Calculated properties

SiMe3(NMe2) adsorbed on Si(111), with one OH on each top Si atom (molecular adsorption, coverage 0.87 nm⁻²) was studied in r²SCAN+rVV10 (remark: an idealized termination), where its shortest hydrogen bond (O-H···N, from the surface's H to the acceptor) equals 1.69 Å, its largest change in Si-N bond length on adsorption equals 0.033 Å and its largest change in C-N bond length on adsorption equals 0.018 Å.
N<sub>2</sub>H<sub>4</sub> on OH/H-terminated Ge(100)-(2×1), one of each per dimer, with the OH groups all on one side of the dimer row (molecular adsorption, coverage 0.78 nm⁻²) was studied in r²SCAN+rVV10, where its shortest hydrogen bond (O-H···N, from the surface's H to the acceptor) equals 1.74 Å, its largest change in N-H bond length on adsorption equals 0.008 Å and its largest change in N-N bond length on adsorption equals 0.004 Å.